Computed values

r²SCAN+U gives CuCrO2 (space group R-3m) a density of 5.62 g/cm³ and an energy above competing phases of -50 meV/atom. GGA-PBEsol gives YRh2Zn3 (space group Pma2) a density of 8.39 g/cm³ and a states at Fermi level of 0.44 per eV per atom. r²SCAN+D4 gives α-germanium monoselenide a density of 5.22 g/cm³ and an energy above competing phases of 18 meV/atom. In the lab, it shows a density of 5.6 g/cm³. r²SCAN predicts that orthorhombic CoKRbH5 (space group #47) has a density of 2.60 g/cm³, an energy above competing phases of 60 meV/atom and a cohesive energy of 2.45 eV/atom. r²SCAN+rVV10 gives Sr3SnTe4 (space group Cm) a density of 5.12 g/cm³ and a cohesive energy of 3.99 eV/atom. r²SCAN+rVV10 predicts that tetragonal Al2AgAsSe2 (space group #119) has a density of 4.59 g/cm³, an energy above competing phases of 35 meV/atom and a cohesive energy of 3.84 eV/atom. r²SCAN gives trigonal Cu2ZrP2 (space group #164) a density of 6.05 g/cm³, an energy above competing phases of -78 meV/atom, a cohesive energy of 4.83 eV/atom and a states at Fermi level of 0.12 per eV per atom. r²SCAN+rVV10 predicts that rhombohedral LiGeBr3 (space group #148) has a density of 4.00 g/cm³, an energy above competing phases of 34 meV/atom and a cohesive energy of 3.02 eV/atom. r²SCAN+rVV10 predicts that tetragonal CaSbTe2 (space group #123) has a density of 5.47 g/cm³, an energy above competing phases of 105 meV/atom, a cohesive energy of 3.42 eV/atom and a states at Fermi level of 0.34 per eV per atom. r²SCAN gives Li2Si5O11 (space group C2) a density of 2.24 g/cm³, an energy above competing phases of 19 meV/atom and a cohesive energy of 6.12 eV/atom. r²SCAN+rVV10 gives monoclinic Cs2TeI2Cl4 (space group #12) a density of 4.07 g/cm³, an energy above competing phases of 47 meV/atom and a cohesive energy of 2.70 eV/atom. r²SCAN+rVV10 gives orthorhombic Ti2Pb3O7 (space group #44) a density of 8.05 g/cm³, an energy above competing phases of 26 meV/atom and a cohesive energy of 5.61 eV/atom.